DFT results

According to ωB97M-V//r²SCAN+rVV10, the reaction TiCl4 → TiCl3* + Cl* (dissociative adsorption) on bare β-Ga<sub>2</sub>O<sub>3</sub>(010) surface (slab model with a 1.37 nm² lateral cell) (remark: r2SCAN+rVV10 missed its lab check on barriers; a higher saddle may lie on the way; a lower path may exist; other bonds change too; the saddle covers only a later part of the step; the saddle covers only part of the step) has a reverse activation energy of 0.58 eV.
At the HSE06-D3(BJ)//r²SCAN+rVV10 level, the reaction Sn(OCH3)3* + F* → Sn vacancy + SnF(OCH3)3(g) at a top Sn atom (originally bonded to 5 O and 1 F) on fluorinated rutile SnO2(110), with 9.3 F per nm² (1.29 nm² cell) (remark: not checked against measurements; a state may be metastable; sensitive to the slab's thickness; the last uptake includes an O atom's return to its site) shows an energy change on desorption of the etch product of 3.31 eV.